Calculated properties

LAK on r²SCAN geometries gives an In atom (bonded to 5 O; 3.49 Å from the defect) at an O vacancy holding one H (charge -1; as H on metal; the missing O was bonded to 2 In and 1 Ga; nearest metals Ga at 1.7 Å, In at 2.6 Å, Ga at 3.2 Å, Zn at 3.3 Å and In at 3.5 Å) in underdense amorphous InGaZnO<sub>4</sub> of density 4.75 g/cm³ (remark: such values missed their lab check, which had only other elements; a learned potential made the glass; it may ionize in a larger cell; metals trap two of the electrons, and in HSE06 such forms are almost never as stable as charge +1) a quadrupole coupling constant C_Q of ¹¹⁵In of -142 MHz.